First-principles data

SrSnO3 (strontium tin oxide) (P21/m, #11) by r²SCAN shifted to the HSE06 gap -> long-wavelength limit of the optical refractive index n∞ 1.80, optical dielectric constant 3.22, n at 589 nm 1.83, double refraction at long wavelengths 0.128, birefringence (λ = 589 nm) 0.138, νd 30
NpMoO4(OH)2 (P-1) by r²SCAN shifted to the HSE06 gap -> long-wavelength limit of the optical refractive index n∞ 2.50, optical dielectric constant 6.24, n at 589 nm 3.30, double refraction at long wavelengths 0.695, birefringence (λ = 589 nm) 1.515, optical absorption edge at 1 μm⁻¹ (direct transitions only) 2.00 eV
Sr4Ru2O9 (P321) by r²SCAN shifted to the HSE06 gap -> long-wavelength limit of the optical refractive index n∞ 2.16, optical dielectric constant 4.66, n at 589 nm 2.30, double refraction at long wavelengths 0.046, birefringence (λ = 589 nm) 0.041, νd 7.2
Na3LiU3Se8 (sodium lithium uranium selenide) (R-3m, #166) by r²SCAN+rVV10 shifted to the HSE06 gap -> long-wavelength limit of the optical refractive index n∞ 2.50, optical dielectric constant 6.26, n at 589 nm 3.16, double refraction at long wavelengths 0.447, birefringence (λ = 589 nm) 1.213, optical absorption edge at 1 μm⁻¹ (direct transitions only) 2.21 eV
Mg3VI8 (magnesium vanadium iodide) (R-3m, #166) by r²SCAN+U+rVV10 shifted to the HSE06 gap -> long-wavelength limit of the optical refractive index n∞ 2.04, optical dielectric constant 4.17, n at 589 nm 2.10, double refraction at long wavelengths 0.044, birefringence (λ = 589 nm) 0.051, νd 26
PbOsCl6 (lead osmium chloride) (C2/c, #15) by r²SCAN+rVV10 shifted to the HSE06 gap -> long-wavelength limit of the optical refractive index n∞ 2.26, optical dielectric constant 5.13, n at 589 nm 2.28, double refraction at long wavelengths 0.105, birefringence (λ = 589 nm) 0.549, optical absorption edge at 1 μm⁻¹ (direct transitions only) 1.71 eV
TlP2 (thallium phosphide) (P21/c, #14) by r²SCAN shifted to the HSE06 gap with spin–orbit coupling -> long-wavelength limit of the optical refractive index n∞ 3.72, optical dielectric constant 13.8, n at 589 nm 4.50, double refraction at long wavelengths 0.382, birefringence (λ = 589 nm) 0.571, optical absorption edge at 1 μm⁻¹ (direct transitions only) 0.86 eV
Pb3Yb4O12 (P-1) by r²SCAN shifted to the HSE06 gap -> long-wavelength limit of the optical refractive index n∞ 2.17, optical dielectric constant 4.70, n at 589 nm 2.28, double refraction at long wavelengths 0.062, birefringence (λ = 589 nm) 0.063, optical absorption edge at 1 μm⁻¹ (direct transitions only) 2.62 eV
Y3Au3Sb4 (yttrium gold antimonide) (I-43d, #220) by r²SCAN shifted to the HSE06 gap -> long-wavelength limit of the optical refractive index n∞ 4.57, optical dielectric constant 20.9, n at 589 nm 5.08, optical absorption edge at 1 μm⁻¹ (direct transitions only) 1.25 eV, computed absorption onset energy minus bandgap 0.28 eV, optical absorption edge at 10 μm⁻¹ (direct transitions only) 1.60 eV
KMgInP2 (C2/m) by r²SCAN+rVV10 shifted to the HSE06 gap -> long-wavelength limit of the optical refractive index n∞ 2.61, optical dielectric constant 6.79, n at 589 nm 3.01, double refraction at long wavelengths 0.224, birefringence (λ = 589 nm) 0.436, optical absorption edge at 1 μm⁻¹ (direct transitions only) 1.87 eV
Ba2SrMoO6 (C2/m) by r²SCAN shifted to the HSE06 gap -> long-wavelength limit of the optical refractive index n∞ 2.12, optical dielectric constant 4.47, n at 589 nm 2.19, double refraction at long wavelengths 0.017, birefringence (λ = 589 nm) 0.020, νd 19
C12H18Cl3NO2Si2Ti (P-1, #2) by r²SCAN+rVV10 shifted to the HSE06 gap -> long-wavelength limit of the optical refractive index n∞ 1.75, optical dielectric constant 3.06, n at 589 nm 1.80, double refraction at long wavelengths 0.067, birefringence (λ = 589 nm) 0.077, νd 19
KNa2NiO2 (potassium sodium nickel oxide) (P21/c, #14) by r²SCAN shifted to the HSE06 gap -> long-wavelength limit of the optical refractive index n∞ 1.74, optical dielectric constant 3.03, n at 589 nm 1.79, double refraction at long wavelengths 0.050, birefringence (λ = 589 nm) 0.057, νd 21
AgCu2MgO10Se2 (P1, #1) by r²SCAN shifted to the HSE06 gap -> long-wavelength limit of the optical refractive index n∞ 2.15, optical dielectric constant 4.63, n at 589 nm 2.22, double refraction at long wavelengths 0.648, birefringence (λ = 589 nm) 0.601, optical absorption edge at 1 μm⁻¹ (direct transitions only) 1.79 eV
Ba2ScNpO6 (barium scandium neptunium oxide) (C2/m, #12) by r²SCAN shifted to the HSE06 gap -> long-wavelength limit of the optical refractive index n∞ 2.03, optical dielectric constant 4.10, n at 589 nm 2.07, double refraction at long wavelengths 0.018, birefringence (λ = 589 nm) 0.023, νd 29
BaC4O12Zn3 (R32, #155) by r²SCAN shifted to the HSE06 gap -> long-wavelength limit of the optical refractive index n∞ 1.72, optical dielectric constant 2.97, n at 589 nm 1.74, double refraction at long wavelengths 0.166, birefringence (λ = 589 nm) 0.175, νd 60
AsInO5Pb (C2/c, #15) by r²SCAN shifted to the HSE06 gap -> long-wavelength limit of the optical refractive index n∞ 1.98, optical dielectric constant 3.92, n at 589 nm 2.03, double refraction at long wavelengths 0.055, birefringence (λ = 589 nm) 0.058, νd 29
F3FeO (P-1, #2) by r²SCAN+U+rVV10 shifted to the HSE06 gap -> long-wavelength limit of the optical refractive index n∞ 1.48, optical dielectric constant 2.20, n at 589 nm 1.50, double refraction at long wavelengths 0.137, birefringence (λ = 589 nm) 0.144, νd 27
AcFH2 (P63/mmc, #194) by r²SCAN shifted to the HSE06 gap -> long-wavelength limit of the optical refractive index n∞ 1.96, optical dielectric constant 3.86, n at 589 nm 2.03, double refraction at long wavelengths 0.128, birefringence (λ = 589 nm) 0.155, νd 21
BiCrBr6 (bismuth chromium bromide) (C2, #5) by r²SCAN+U+rVV10 shifted to the HSE06 gap -> long-wavelength limit of the optical refractive index n∞ 2.20, optical dielectric constant 4.83, n at 589 nm 2.33, double refraction at long wavelengths 0.092, birefringence (λ = 589 nm) 0.107, optical absorption edge at 1 μm⁻¹ (direct transitions only) 2.82 eV
(C6H18N2)Cl2 (P-1) by r²SCAN+rVV10 shifted to the HSE06 gap -> long-wavelength limit of the optical refractive index n∞ 1.62, optical dielectric constant 2.61, n at 589 nm 1.63, double refraction at long wavelengths 0.034, birefringence (λ = 589 nm) 0.037, νd 59
C13H14N4OS (P21, #4) by r²SCAN+rVV10 shifted to the HSE06 gap -> long-wavelength limit of the optical refractive index n∞ 1.80, optical dielectric constant 3.23, n at 589 nm 1.85, double refraction at long wavelengths 0.268, birefringence (λ = 589 nm) 0.311, νd 20
CsKCoBr4 (cesium potassium cobalt bromide) (P21/m, #11) by r²SCAN+U+rVV10 shifted to the HSE06 gap -> long-wavelength limit of the optical refractive index n∞ 1.73, optical dielectric constant 2.99, n at 589 nm 1.76, double refraction at long wavelengths 0.017, birefringence (λ = 589 nm) 0.018, νd 31
Na2MnPuS4 (sodium manganese plutonium sulfide) (P2/m, #10) by r²SCAN shifted to the HSE06 gap -> long-wavelength limit of the optical refractive index n∞ 2.52, optical dielectric constant 6.34, n at 589 nm 2.35, double refraction at long wavelengths 0.481, birefringence (λ = 589 nm) 0.359, optical absorption edge at 1 μm⁻¹ (direct transitions only) 1.43 eV
C14H12BrNO4 (C2) by r²SCAN+rVV10 shifted to the HSE06 gap -> long-wavelength limit of the optical refractive index n∞ 1.76, optical dielectric constant 3.09, n at 589 nm 1.80, double refraction at long wavelengths 0.303, birefringence (λ = 589 nm) 0.340, νd 25
Ba5Fe3F19 (I4/m) by r²SCAN+U shifted to the HSE06 gap -> long-wavelength limit of the optical refractive index n∞ 1.55, optical dielectric constant 2.39, n at 589 nm 1.56, double refraction at long wavelengths 0.002, birefringence (λ = 589 nm) 0.002, νd 59
As2Na8Te (Immm, #71) by r²SCAN+rVV10 shifted to the HSE06 gap -> long-wavelength limit of the optical refractive index n∞ 2.57, optical dielectric constant 6.62, n at 589 nm 2.93, double refraction at long wavelengths 0.088, birefringence (λ = 589 nm) 0.167, optical absorption edge at 1 μm⁻¹ (direct transitions only) 1.24 eV
K3V3O8 (P-3m1) by r²SCAN+U shifted to the HSE06 gap -> long-wavelength limit of the optical refractive index n∞ 1.96, optical dielectric constant 3.84, n at 589 nm 2.03, double refraction at long wavelengths 0.024, birefringence (λ = 589 nm) 0.008, νd 16
Nb-Co-Ir-Sn compound Nb2CoIrSn2 (Pm, #6) by r²SCAN shifted to the HSE06 gap -> long-wavelength limit of the optical refractive index n∞ 4.33, optical dielectric constant 18.8, n at 589 nm 6.16, double refraction at long wavelengths 0.027, birefringence (λ = 589 nm) 0.092, optical absorption edge at 1 μm⁻¹ (direct transitions only) 1.80 eV
Cu2BrCl3 (C2/m) by r²SCAN+rVV10 shifted to the HSE06 gap -> long-wavelength limit of the optical refractive index n∞ 2.09, optical dielectric constant 4.38, n at 589 nm 2.28, double refraction at long wavelengths 0.450, birefringence (λ = 589 nm) 0.716, optical absorption edge at 1 μm⁻¹ (direct transitions only) 2.58 eV
LuCuS2 (lutetium copper sulfide) (Pnma, #62) by r²SCAN shifted to the HSE06 gap -> long-wavelength limit of the optical refractive index n∞ 2.60, optical dielectric constant 6.74, n at 589 nm 2.78, double refraction at long wavelengths 0.115, birefringence (λ = 589 nm) 0.164, νd 10
Zn4MnS5 (zinc manganese sulfide) (Cm, #8) by r²SCAN shifted to the HSE06 gap -> long-wavelength limit of the optical refractive index n∞ 2.28, optical dielectric constant 5.19, n at 589 nm 2.37, double refraction at long wavelengths 0.018, birefringence (λ = 589 nm) 0.025, νd 19